Calculated properties

Task: estimate the PBEsol ΔSCF on r2SCAN+rVV10 geometries result for a surface Al atom (bonded to 3 N, and to Cl of the adsorbate; 1.8 Å below the adsorbate-free surface's top heavy atom) beside intact adsorbed SiMe3Cl on (0001)-oriented AlN with three-quarters of a monolayer of fluorine atoms, referenced to the topmost aluminum layer (coverage 1.00 per nm²) (remark: its lab check passed, but had no case like this; the slab has an unscreened polarization field; the slab's own field lowers the top's lines by roughly 0.55 eV against the substrate's; at best metastable, as a reacted form is lower; a bond of the surface opens).
Answer: binding energy offset of the aluminum 2p3/2 photoemission peak from the substrate's own peak 0.43 eV

Task: estimate the PBEsol ΔSCF on r2SCAN+rVV10 geometries result for an Al atom (bonded to C and 2 Cl, and to 3 O of the surface) of intact adsorbed AlMeCl2 on bare alpha-Al2O3 (0001) (coverage 0.73 per nm²) (remark: not checked against measurements).
Answer: core-level Al 2p3/2 binding-energy shift (relative to Al bonded to C and 2 Cl in gaseous AlMeCl2) -1.34 eV